Simulation summary

| compound | case | theory | remark | reorganisation energy λ for q = -2, starting at the q = -1 equilibrium geometry [eV] | electron–phonon coupling strength (Huang–Rhys factor) in charge state -2, from the geometry of charge state -1 |
|---|---|---|---|---|---|
| alpha-aluminum oxide | germanium atom occupying an aluminum lattice site, spin magnetic moments of 0 and 1 μB in charge states -1 and -2, respectively | DFT-r2SCAN | one charge is never the lowest (negative U); from an extrapolated curve; such values missed their lab check | 1.83 | 61 |